First-principles data

[r2SCAN+D4] Bi1 O6 Sb1 Sr2 [R-3, rhombohedral]: ⟨ε∞⟩ = 4.590, static refractive index n(0) averaged over directions = 2.142, refractive index difference ne − no = -0.083
[r2SCAN] chalcopyrite copper gallium telluride [I-42d, tetragonal] (remark: doubtful): ⟨ε∞⟩ = 11.70, static refractive index n(0) averaged over directions = 3.420 [experiment: electronic permittivity 8 (298 K, from refractive index squared), refractive index 3.3 (chalcopyrite)]
[r2SCAN+D3(BJ)] O6 Sb1 Sc1 Sr2 [Fm-3m, cubic]: ⟨ε∞⟩ = 3.863, static refractive index n(0) averaged over directions = 1.965, refractive index difference ne − no = 0.000
[AK13] Mg1 S2 Se2 Zn3 [Cmm2, orthorhombic]: ⟨ε∞⟩ = 4.698, static refractive index n(0) averaged over directions = 2.167